| Formula | Case | Functional | Remark | Stable charge across the gap of amorphous In3GaZn2O8 [e] |
|---|---|---|---|---|
| H interstitial near the amorphous Al₂O₃/amorphous In₃GaZn₂O₈ interface | host a-Al₂O₃, depth from interface 2: 0.5 Å, bonded neighbors: 1 O at q = +1, 1 In and 1 Zn at q = -1 | TASK | one site in one model; shallow levels aren't counted; its depth differs with its charge | 1 |
| oxygen vacancy (V_O) close to the interface between amorphous HfO₂ and amorphous In₃GaZn₂O₈ | 4.0 Å deep in the a-In₃GaZn₂O₈ layer measured from interface 1, bonded to 3 In and 1 Zn | HSE06 | one site in one model; shallow levels aren't counted; the defect moves or rebonds away from this site; a lower structure may be missing | 2 |